compound  space group  case  functional  calculated band gap [eV]
D022 VAl3  I4/mmm  +2% biaxial strain in the (110) plane  HSE06  0.0
C6H12Te2  P-1, No. 2  -  GW (G₀W₀@r²SCAN)  2.8
CuAg4  Immm  -  HSE12  0.0
RbNCO  R3m  -  PBEsol  4.3